According to DFT (r2SCAN), RbCoH<sub>3</sub> (space group P6<sub>3</sub>/mmc) has an avg. Bader charge (Rb) of 0.80 e, an avg. Bader charge (Co) of 0.47 e and an avg. Bader charge (H) of -0.42 e. According to DFT (r2SCAN), Sr<sub>2</sub>Ni<sub>3</sub>CuSn<sub>4</sub> (space group P-4m2) has an avg. Bader charge (Sr) of 1.38 e, an avg. Bader charge (Ni) of -0.58 e, an avg. Bader charge (Cu) of -0.35 e and an avg. Bader charge (Sn) of -0.17 e.